Simulation summary

Calculations on the (10-10) facet of ZnRuLa (space group P-62m) (d_slab = 12.0 Å) with PET-MAD-S 1.6 (machine-learned potential) yield a specific surface energy of 1.13 J/m2.
Calculations on the (101) facet of CoCu2Br4 (space group I-42m) (d_slab = 14.8 Å) with HISS (remark: doubtful: it includes the strain energy of another functional's geometry) yield a specific surface energy of 0.09 J/m2.
With HSE06, we obtain for the (001) facet of Zr2Hf2C3 (space group P-1) (d_slab = 16.8 Å) (remark: doubtful: it includes the strain energy of another functional's geometry) a specific surface energy of 2.21 J/m2.
Calculations on the (010) facet of ZnCd4S4Se (space group Imm2) (d_slab = 8.1 Å) with r2SCAN yield a specific surface energy of 0.43 J/m2.
With r2SCAN, we obtain for the (11-20) surface of Ca2MgS3 (space group P-3m1) (9.7 Å film) a specific surface energy of 0.98 J/m2.
Calculations on the (10-11) surface of Ti6Ni7 (space group R-3m) (4.0 Å film) with PET-OMat-S (machine-learned potential) yield a specific surface energy of 2.25 J/m2.
Calculations on the (100) facet of dicopper oxide (space group P43212) (d_slab = 3.7 Å) with WC (remark: doubtful: it includes the strain energy of another functional's geometry) yield a specific surface energy of 0.80 J/m2.
With r2SCAN, we obtain for the (010) facet of Pd2WNbSi2 (space group P21/m) (d_slab = 5.5 Å) a specific surface energy of 2.33 J/m2.
With r2SCAN, we obtain for the (110) facet of Zn5Zr4Ca (space group P4/mmm) (d_slab = 7.1 Å) a specific surface energy of 1.49 J/m2.
With MACE-MPA-0 (machine-learned potential), we obtain for the (001) facet of UNa4O5 (space group I4/m) (d_slab = 6.9 Å) a specific surface energy of 0.51 J/m2.
Calculations on the (11-20) facet of Zn2Au4YMg (space group R-3m) (d_slab = 6.7 Å) with BEEF-vdW (remark: doubtful: it includes the strain energy of another functional's geometry) yield a specific surface energy of 0.87 J/m2.
With SevenNet-l3i5 (machine-learned potential), we obtain for the (11-20) surface of AgCuAl4 (space group P3m1) (5.7 Å film) (remark: doubtful: the cells may differ in a second way, such as a distortion that only some of them made, so their differences needn't come from the stated change) a specific surface energy of 0.89 J/m2.
With N12, we obtain for the (110) facet of GaZnSc2 (space group Fm-3m) (d_slab = 4.7 Å) (remark: doubtful: it includes the strain energy of another functional's geometry) a specific surface energy of 1.52 J/m2.
With HSE06, we obtain for the (010) facet of InBiSe3 (space group Pnma) (d_slab = 6.1 Å) a specific surface energy of 0.34 J/m2.
With EAM (force field), we obtain for the (100) surface of AgCu3 (space group P4/nmm) (6.8 Å film) a specific surface energy of 1.28 J/m2.
With r²SCAN+SOC, we obtain for the (0001) surface of Pt7Ag2 (space group P-31m) (6.9 Å film) (remark: doubtful: it includes the strain energy of another functional's geometry) a specific surface energy of 1.44 J/m2.
With CHGNet 0.3.0 (machine-learned potential), we obtain for the (010) surface of Cr4Ni (space group Fmmm) (3.9 Å film) a specific surface energy of 2.33 J/m2.
Calculations on the (110) facet of Ag2V3 (space group I4/mmm) (d_slab = 6.4 Å) with r²SCAN+SOC (remark: doubtful: it includes the strain energy of another functional's geometry) yield a specific surface energy of 1.84 J/m2.
Calculations on the (001) surface of InSn3Bi (space group P21/m) (8.7 Å film) with HSE12s+SOC (remark: doubtful: it includes the strain energy of another functional's geometry) yield a specific surface energy of 0.28 J/m2.
Calculations on the (110) facet of Cr3Si4 (space group I4/mmm) (d_slab = 4.3 Å) with r2SCAN yield a specific surface energy of 1.78 J/m2.
Calculations on the (110) surface of PbSn2SSe2 (space group I4/mmm) (5.9 Å film) with r2SCAN (remark: doubtful: it includes the strain energy of another functional's geometry) yield a specific surface energy of 0.10 J/m2.
With LDA, we obtain for the (010) facet of In5ZnPd6 (space group C2/m) (d_slab = 20.5 Å) (remark: doubtful: it includes the strain energy of another functional's geometry) a specific surface energy of 1.14 J/m2.
With HSE06, we obtain for the (100) facet of Zn6S5Se (space group C2) (d_slab = 5.7 Å) a specific surface energy of 0.50 J/m2.
With HSE06, we obtain for the (001) facet of Pd5V2 (space group C2/c) (d_slab = 3.5 Å) (remark: doubtful: it includes the strain energy of another functional's geometry) a specific surface energy of 1.53 J/m2.